First-principles data

Compound	Symmetry	Method	Result	lab value
RaSrTe₂	R3̄m	r2SCAN+rVV10	nearest-neighbour bond length d(Sr–Te) 3.38 Å; nearest-neighbour bond length d(Ra–Te) 3.57 Å	-
Tl₉BiTe₆	I4/m	r2SCAN+rVV10	number of electrons in occupied 5s states per Te atom 1.8; centre of gravity of the occupied Te 5s states with respect to the top of the valence band -10.58 eV; number of electrons in occupied 5p states per Te atom 4.3; centre of gravity of the occupied Te 5p states with respect to the top of the valence band -1.94 eV	-
V₆GaSi	Pm3̄	r2SCAN	d ln M/d ln V 1.27; bulk modulus B 193 GPa	-
FeNi2B	Pnma	r2SCAN	nearest-neighbour bond length d(Ni–B) 2.00 Å; nearest-neighbour bond length d(Fe–B) 2.10 Å	-
Sr₂MgPtO₆	Fm3̄m	r2SCAN	average Bader volume per Sr atom 16.0 Å³; average Bader volume per Mg atom 4.3 Å³; average Bader volume per Pt atom 10.6 Å³; average Bader volume per O atom 12.7 Å³	-
RbLiPaS₃	Cmcm	HSE06	theoretical minimum direct band gap 2.36 eV	-
CsNiRhBr6	P312	r2SCAN+U+rVV10	depth of the other spin channel's band edge below the valence band maximum 0.00 eV; spin splitting between the conduction band edges 0.02 eV	-
KMnSn2Cl8	P-1	r2SCAN+U+rVV10	μ_0M_s 0.15 T	-
Hf₅Co₂Bi₂	Cmce	r2SCAN	volume 21 Å^3/atom	-
TiPdZn₆	P4/mmm	r2SCAN	Re(ε) at 633 nm 2.8; imaginary part of the relative permittivity at 633 nm 23	-
Pd₄Cu₃	R3̄m	r2SCAN	number of electrons in occupied 4d states per Pd atom 9.4; occupied Pd 4d band center relative to the Fermi level -2.50 eV; number of electrons in occupied 3d states per Cu atom 9.8; occupied Cu 3d band center relative to the Fermi level -2.14 eV	-
C₆H₁₀N₂Na₂O₁₀S₂Zn	P2₁/c	HSE06	theoretical VBM–CBM gap 6.2 eV	-
Pd₆AlGe	P4/mmm	r2SCAN	average Bader volume per Pd atom 16.1 Å³; average Bader volume per Al atom 7.1 Å³; average Bader volume per Ge atom 13.6 Å³	-
ScMnFeSi₂	I4̄m2	r2SCAN	second-order elastic constant C11 193 GPa; second-order elastic constant C12 143 GPa; second-order elastic constant C13 77.9 GPa; second-order elastic constant C33 246 GPa; second-order elastic constant C44 91.2 GPa; second-order elastic constant C66 116 GPa	-
Zr₂AgGa₂	P4/mbm	r2SCAN	⟨ε_2^inter⟩ (800–2500 nm) 31	-
Ba₂Pd₄InGe	P3̄m1	r2SCAN	average Bader volume per Ba atom 28.9 Å³; average Bader volume per Pd atom 23.6 Å³; average Bader volume per In atom 23.0 Å³; average Bader volume per Ge atom 23.4 Å³	-
BaCoTe2O8	C2/m	r2SCAN+U shifted to the HSE06 gap	zero-frequency electronic refractive index 1.88; high-frequency dielectric constant ε_∞ 3.52; refractive index at a wavelength of 589 nm 1.94; long-wavelength birefringence 0.067; birefringence (λ = 589 nm) 0.084; energy at which direct absorption first reaches 1 per micrometre 3.22 eV	-
Y4BiTe2Se	P2/m	r2SCAN+rVV10	second-order elastic constant C46 26.0 GPa	-
siliceous ferrierite (SiO₂)	Immm	r2SCAN	electron m* (∥ b) 0.60 m_e; effective electron mass in the a direction 0.60 m_e; conduction-band effective mass along c 0.79 m_e	SiO2 (amorphous): electron mass 0.5 m_e (film, tunnelling effective mass, thermally grown thin oxide, Fowler-Nordheim tunnelling)
Fr2NaTbI6	Fm-3m	r2SCAN+rVV10	electron DOS effective mass 4.3 m_e; conduction-band effective DOS at 300 K 2.2e+20 cm⁻³; E_CB2 − E_CB1 0.00 eV; m_h 1.3 m_e; m_dh* 5.4 m_e; valence band effective density of states N_v at 300 K 3.1e+20 cm⁻³	-
NbOCl₂	C2	r2SCAN+rVV10	CB effective mass m_n* within the layers 0.72 m_e; electron DOS effective mass 1.9 m_e; conduction-band effective DOS at 300 K 6.4e+19 cm⁻³; E_CB2 − E_CB1 0.31 eV; m_h 24 m_e; in-plane hole effective mass 27 m_e	-
Ba8RhAu3	C222	r2SCAN	second-order elastic constant C44 7.0 GPa; second-order elastic constant C55 9.6 GPa; second-order elastic constant C66 7.2 GPa	-
WCr₂B₄	Immm	r2SCAN	smallest boron–boron separation d_min 1.77 Å; nearest-neighbour bond length d(Cr–B) 2.17 Å; nearest-neighbour bond length d(W–B) 2.35 Å	-
C₇H₇NO₃	P1̄	r2SCAN+rVV10 shifted to the HSE06 gap	refractive index at 589 nm in a direction 26° from the b axis 1.54; refractive index at 589 nm for light polarized at 44° to a 1.99; principal refractive index at 589 nm (axis inclined 38° to c) 2.28	-